We ran r²SCAN shifted to the HSE06 gap on PaBaKO₄ (space group I4mm, No. 107) and found that its absorption threshold for vertical transitions at α = 1 μm⁻¹ is 5.83 eV, its calculated excess of the optical onset over the energy gap is 0.64 eV, its absorption threshold for vertical transitions at α = 10 μm⁻¹ is 6.22 eV, its absorption coefficient at 589 nm from direct transitions is 0.00 per μm and its photovoltaic efficiency limit of a 0.5 μm film from direct optical transitions is 0.0 %.
We ran r²SCAN shifted to the HSE06 gap on SrYbCN₂Cl₂ (space group Cm, No. 8) and found that its absorption threshold for vertical transitions at α = 1 μm⁻¹ is 3.28 eV, its calculated excess of the optical onset over the energy gap is 0.31 eV, its absorption threshold for vertical transitions at α = 10 μm⁻¹ is 3.38 eV, its absorption coefficient at 589 nm from direct transitions is 0.00 per μm and its photovoltaic efficiency limit of a 0.5 μm film from direct optical transitions is 2.4 %.
When MnCaLiH₈ (space group I4̄, No. 82) is calculated with r²SCAN shifted to the HSE06 gap, the absorption threshold for vertical transitions at α = 1 μm⁻¹ is 4.05 eV, the calculated excess of the optical onset over the energy gap is 0.43 eV, the absorption threshold for vertical transitions at α = 10 μm⁻¹ is 5.88 eV, the absorption coefficient at 589 nm from direct transitions is 0.00 per μm and the photovoltaic efficiency limit of a 0.5 μm film from direct optical transitions is 0.0 %.
When Mn₂Tl₃GeCl₉ (space group P3̄m1, No. 164) is calculated with r²SCAN+U+rVV10 shifted to the HSE06 gap, the absorption threshold for vertical transitions at α = 1 μm⁻¹ is 4.04 eV, the calculated excess of the optical onset over the energy gap is 0.33 eV, the absorption threshold for vertical transitions at α = 10 μm⁻¹ is 4.10 eV, the absorption coefficient at 589 nm from direct transitions is 0.00 per μm and the photovoltaic efficiency limit of a 0.5 μm film from direct optical transitions is 0.0 %.
We ran r²SCAN+rVV10 shifted to the HSE06 gap on CsHgRhCl6 (space group P312) and found that its absorption threshold for vertical transitions at α = 1 μm⁻¹ is 3.67 eV, its calculated excess of the optical onset over the energy gap is 0.04 eV, its absorption threshold for vertical transitions at α = 10 μm⁻¹ is 4.55 eV, its absorption coefficient at 589 nm from direct transitions is 0.00 per μm and its photovoltaic efficiency limit of a 0.5 μm film from direct optical transitions is 0.7 %.
When UIn₂Ra₃O₉ (space group P3̄m1, No. 164) is calculated with r²SCAN shifted to the HSE06 gap, the absorption threshold for vertical transitions at α = 1 μm⁻¹ is 3.89 eV, the calculated excess of the optical onset over the energy gap is 0.77 eV, the absorption threshold for vertical transitions at α = 10 μm⁻¹ is 4.65 eV, the absorption coefficient at 589 nm from direct transitions is 0.00 per μm and the photovoltaic efficiency limit of a 0.5 μm film from direct optical transitions is 1.0 %.
When PaCoSrO₅ (space group C2/c, No. 15) is calculated with r²SCAN+U shifted to the HSE06 gap, the absorption threshold for vertical transitions at α = 1 μm⁻¹ is 3.15 eV, the calculated excess of the optical onset over the energy gap is 0.06 eV, the absorption threshold for vertical transitions at α = 10 μm⁻¹ is 3.69 eV, the absorption coefficient at 589 nm from direct transitions is 0.00 per μm and the photovoltaic efficiency limit of a 0.5 μm film from direct optical transitions is 2.8 %.
We ran r²SCAN+rVV10 shifted to the HSE06 gap on Mg₃K₂S₄ (space group P2/c, No. 13) and found that its absorption threshold for vertical transitions at α = 1 μm⁻¹ is 4.39 eV, its calculated excess of the optical onset over the energy gap is 0.17 eV, its absorption threshold for vertical transitions at α = 10 μm⁻¹ is 5.13 eV, its absorption coefficient at 589 nm from direct transitions is 0.00 per μm and its photovoltaic efficiency limit of a 0.5 μm film from direct optical transitions is 0.0 %.
When AgSc(CO3)2 (space group C2/c) is calculated with r²SCAN shifted to the HSE06 gap, the absorption threshold for vertical transitions at α = 1 μm⁻¹ is 5.18 eV, the calculated excess of the optical onset over the energy gap is 0.25 eV, the absorption threshold for vertical transitions at α = 10 μm⁻¹ is 5.98 eV, the absorption coefficient at 589 nm from direct transitions is 0.00 per μm and the photovoltaic efficiency limit of a 0.5 μm film from direct optical transitions is 0.0 %.
We ran r²SCAN shifted to the HSE06 gap on Nb₂CdRa₃O₉ (space group P3̄m1, No. 164) and found that its absorption threshold for vertical transitions at α = 1 μm⁻¹ is 4.65 eV, its calculated excess of the optical onset over the energy gap is 0.17 eV, its absorption threshold for vertical transitions at α = 10 μm⁻¹ is 4.81 eV, its absorption coefficient at 589 nm from direct transitions is 0.00 per μm and its photovoltaic efficiency limit of a 0.5 μm film from direct optical transitions is 0.0 %.
When C₁₇H₁₆O₄ (space group P1, No. 1) is calculated with r²SCAN+rVV10 shifted to the HSE06 gap, the absorption threshold for vertical transitions at α = 1 μm⁻¹ is 4.12 eV, the calculated excess of the optical onset over the energy gap is 0.13 eV, the absorption threshold for vertical transitions at α = 10 μm⁻¹ is 4.16 eV, the absorption coefficient at 589 nm from direct transitions is 0.00 per μm and the photovoltaic efficiency limit of a 0.5 μm film from direct optical transitions is 0.0 %.
We ran r²SCAN+rVV10 shifted to the HSE06 gap on Rb₂CsAsS₄ (space group I4̄2m, No. 121) and found that its absorption threshold for vertical transitions at α = 1 μm⁻¹ is 3.81 eV, its calculated excess of the optical onset over the energy gap is 0.53 eV, its absorption threshold for vertical transitions at α = 10 μm⁻¹ is 4.36 eV, its absorption coefficient at 589 nm from direct transitions is 0.00 per μm and its photovoltaic efficiency limit of a 0.5 μm film from direct optical transitions is 0.5 %.
When K₃YbP₂O₈ (space group C2/m, No. 12) is calculated with r²SCAN shifted to the HSE06 gap, the absorption threshold for vertical transitions at α = 1 μm⁻¹ is 4.51 eV, the calculated excess of the optical onset over the energy gap is 0.05 eV, the absorption threshold for vertical transitions at α = 10 μm⁻¹ is 4.87 eV, the absorption coefficient at 589 nm from direct transitions is 0.00 per μm and the photovoltaic efficiency limit of a 0.5 μm film from direct optical transitions is 0.0 %.
We ran r²SCAN shifted to the HSE06 gap on Hf₂ON₂ (space group P1, No. 1) and found that its absorption threshold for vertical transitions at α = 1 μm⁻¹ is 3.64 eV, its calculated excess of the optical onset over the energy gap is 0.57 eV, its absorption threshold for vertical transitions at α = 10 μm⁻¹ is 4.18 eV, its absorption coefficient at 589 nm from direct transitions is 0.00 per μm and its photovoltaic efficiency limit of a 0.5 μm film from direct optical transitions is 1.3 %.
We ran r²SCAN+rVV10 shifted to the HSE06 gap on ZnTbFrSe₃ (space group Cmcm, No. 63) (remark: 4f levels left out) and found that its absorption threshold for vertical transitions at α = 1 μm⁻¹ is 3.12 eV, its calculated excess of the optical onset over the energy gap is 0.14 eV, its absorption threshold for vertical transitions at α = 10 μm⁻¹ is 3.65 eV, its absorption coefficient at 589 nm from direct transitions is 0.00 per μm and its photovoltaic efficiency limit of a 0.5 μm film from direct optical transitions is 3.2 %.
When CsHS₂O₆F₂ (space group C2/c, No. 15) is calculated with r²SCAN shifted to the HSE06 gap, the absorption threshold for vertical transitions at α = 1 μm⁻¹ is 8.93 eV, the calculated excess of the optical onset over the energy gap is 1.13 eV, the absorption threshold for vertical transitions at α = 10 μm⁻¹ is 9.96 eV, the absorption coefficient at 589 nm from direct transitions is 0.00 per μm and the photovoltaic efficiency limit of a 0.5 μm film from direct optical transitions is 0.0 %.